First-principles data

r²SCAN+rVV10 run on one Pd atom on freestanding single-layer h-BN with an isolated N monovacancy, where it lands from above finished: Bader partial charge of palladium = -0.81 e, m_Hirshfeld(Pd) = 0.54 μ_B, M_tot = 1 μ_B, nearest-neighbor Pd–B distance = 2.01 Å